First-principles data

We ran PBEsol on manganese replacing germanium (Mn_Ge) in ZnGeO3 ilmenite (site fraction 1/8) and found that its total magnetic moment per cell is 3 μB and its largest single-site spin moment (m_max) is 2.493 μB.

When lead replacing indium (Pb_In) (next to 1 As and 3 P) in trigonal Ga4In2PAs5 (space group #156) (site fraction 1/8) is calculated with GAM (remark: doubtful: the moment doesn't fit the electron count, so bands are partly filled on this k-mesh), the total magnetic moment per cell is 0.556 μB and the largest single-site spin moment (m_max) is 0.065 μB.